Calculated properties

Q: What does HSE06 give for BeLi$_{2}$Se$_{4}$Sn (space group I-4, no. 82) (external pressure of 1 GPa)?
A: The volume is 22 Å³/atom.

Q: What does HSE06 give for Tl2LiMnH6 (space group P-3m1) (at 4 GPa)?
A: The magnetic moment is 0.2 μB/atom.